Calculated properties

3R-MoS2 in R3m, rhombohedral, Bi substitutional on Mo | DD-RSH-CAM (remark: spin-orbit coupling matters here, and is left out; a charge may not be stable; this method missed its lab check) | transition level above valence band (-1/-2) 1.10 eV | transition level below conduction band (-1/-2) 0.22 eV
diamond cubic Si in Fd-3m, cubic, defect pair of an interstitial Cl atom and As at a substitutional site, spin magnetic moments of 1 and 0 μB in charge states +1 and 0, respectively, metastable in charge state +1 | r2SCAN meta-GGA (remark: it has rearranged away from the named sites; one charge is never the lowest (negative U); one charge would lose its carrier to a band; this method missed its lab check) | transition level above valence band (+1/0) -0.02 eV | transition level below conduction band (+1/0) 0.79 eV
ceria (CeO2) in Fm-3m, cubic, C substitutional on O | DD-RSH-CAM (remark: a charge may not be stable; r2SCAN misplaces the host's 4f levels) | transition level above valence band (+4/+1) 3.46 eV | transition level below conduction band (+4/+1) 1.67 eV
B1 PbSe, Zr substitutional on Pb | DD-RSH-CAM + a hydrogenic model with r²SCAN's band mass (remark: spin-orbit coupling matters here, and is left out; less sure for a partly filled d or f shell; this method missed its lab check) | transition level above valence band (+2/+1) 0.54 eV | transition level below conduction band (+2/+1) 0.00 eV | transition level above valence band (+1/0) 0.54 eV | transition level below conduction band (+1/0) 0.00 eV
hexagonal La2O3, Ti substitutional on La, spin magnetic moments of 1 and 0 μB in charge states 0 and -1, respectively, metastable in charge state 0 | DD-r²SCAN (remark: the spin is unsure; a lower electronic state was found) | transition level above valence band (0/-1) 5.15 eV | transition level below conduction band (0/-1) 0.89 eV
an adatom of Mg on free-standing monolayer 2H-MoSe2 | rev-vdW-DF2 (remark: such values missed their lab check) | transition level above valence band (+2/+1) -0.75 eV | transition level below conduction band (+2/+1) 2.25 eV | transition level relative to the vacuum level (+2/+1) -6.29 eV | transition level above valence band (+1/0) 0.49 eV | transition level below conduction band (+1/0) 1.00 eV | transition level relative to the vacuum level (+1/0) -5.04 eV
zinc blende GaAs, defect pair of the As vacancy and a Mg substitutional on Ga, lowest-energy structure taken separately for each charge | DD-r²SCAN (remark: the spin is unsure) | transition level above valence band (-1/-2) 1.09 eV | pressure coefficient of the transition level's height above the valence band (-1/-2) -17 meV/GPa | pressure coefficient of the transition level's depth below the conduction band (-1/-2) 131 meV/GPa
α-Ge, Pd at a substitutional site, total spin moment of 1 μB in the +1 charge state and 0 μB in the 0 charge state | DD-r²SCAN (remark: the spin is unsure) | transition level above valence band (+1/0) 0.06 eV | transition level below conduction band (+1/0) 0.65 eV
cubic BAs in F-43m, interstitial Au | G₀W₀@r²SCAN + r²SCAN relaxation energies (remark: a lower state may be missing; spin-orbit coupling matters here, and is left out; less sure for a partly filled d or f shell; a charge may not be stable; not converged with the cell's size; not checked against measurements) | transition level above valence band (+1/0) 1.47 eV
MgZn7Se8 in F-43m, cubic, Li substitutional on Zn, atomically ordered alloy, substitution at the 4b Wyckoff site, 4 neighbouring Se atoms, average site–Se distance 2.47 Å | DD-RSH-CAM (remark: this method missed its lab check) | transition level above valence band (+1/-1) 0.39 eV | transition level below conduction band (+1/-1) 2.81 eV
zircon (ZrSiO4), defect pair of an interstitial H atom and an Al substitutional on Si, lowest-energy structure taken separately for each charge | HSE06 hybrid DFT (remark: the pair may not be bound; not checked against measurements) | transition level above valence band (0/-2) 5.23 eV | pressure coefficient of the transition level's height above the valence band (0/-2) 11 meV/GPa | pressure coefficient of the transition level's depth below the conduction band (0/-2) 17 meV/GPa
wurtzite CdS in P63mc, hexagonal, Br substitutional on S | r²SCAN+rVV10 with HSE06 band edges + a hydrogenic model with r²SCAN's band mass (remark: this method missed its lab check) | transition level above valence band (+1/0) 2.20 eV | transition level below conduction band (+1/0) 0.03 eV [lab value: CdS (P63mc): defect level below the conduction band = 32.5 meV (for Br, donor, S site)]
Mg3CdTe4 in P-43m, cubic, Nb substitutional on Mg, atomically ordered alloy | r²SCAN+rVV10 with HSE06 band edges (remark: spin-orbit coupling matters here, and is left out; less sure for a partly filled d or f shell; the host's gap may be too narrow) | transition level above valence band (+2/+1) 0.40 eV | transition level below conduction band (+2/+1) 2.35 eV | transition level above valence band (+1/0) 1.98 eV | transition level below conduction band (+1/0) 0.78 eV
Si2CN4 in Aea2, orthorhombic, Ga substitutional on C | DD-RSH-CAM (remark: this method missed its lab check) | transition level above valence band (0/-1) 2.73 eV | transition level below conduction band (0/-1) 4.73 eV
GaAl3P4 in P-43m, cubic, Mo substitutional on Ga, atomically ordered alloy | r²SCAN with HSE06 band edges (remark: less sure for a partly filled d or f shell) | transition level above valence band (+1/0) 1.47 eV | transition level below conduction band (+1/0) 0.84 eV | transition level above valence band (0/-1) 2.10 eV | transition level below conduction band (0/-1) 0.20 eV
Ge4SeS3 in P-1, Ni on Ge's site, an ordered alloy, on the 2i site with 3 S neighbours at a mean 2.44 Å | G₀W₀@r²SCAN + r²SCAN+rVV10 relaxation energies (remark: less sure for a partly filled d or f shell; not converged with the cell's size; not checked against measurements) | transition level above valence band (-1/-2) 1.46 eV